First-principles data

compound; case; functional; remark; quadrupole coupling C_Q of ¹¹⁵In [MHz]; field-gradient asymmetry η
amorphous-phase InGaZnO4; "In atom (with a share of the trapped electrons; neighbours O at 2.14 and 2.33 Å; nearest metal Zn at 3.24 Å; 2.86 Å from the defect) at interstitial H (charge -1; as a hydroxyl; nearest metals Ga at 2.3 Å, In at 2.8 Å, In at 2.9 Å, In at 3.2 Å and In at 3.3 Å)"; LAK on r2SCAN geometries; "such values missed their lab check, which had only other elements; a learned potential made the glass; it may ionize in a larger cell; metals trap two of the electrons, and in HSE06 such forms are almost never as stable as charge +1"; -364; 0.77